DFT results

## Ti$_{5}$Ge$_{3}$ (P6$_{3}$/mcm)
DFT-r2SCAN results
unscreened plasma energy of free electrons: 2.40 eV
least unscreened plasma energy over polarisations: 2.08 eV
lowest plasmon: 18.57 eV
sunlight absorbed by an opaque piece: 46 %
daylight through a 10 nm film: 25 %
width of hyperbolic range: 0.00 eV

## quaternary Heusler MnCoRhSn
DFT-r2SCAN results
site moments (Mn): 3.72 μB
site moments (Co): 1.40 μB
site moments (Rh): 0.28 μB
site moments (Sn): -0.05 μB